First-principles data

KSbO$_2$ (C2/c, #15) by HSE => calculated smallest valence-to-conduction band separation at the same k-point 3.06 eV, calculated electronic band gap E$_g$ with SOC included 3.03 eV, theoretical density 4.10 g/cm3, energy above the convex hull of competing phases -34 meV/atom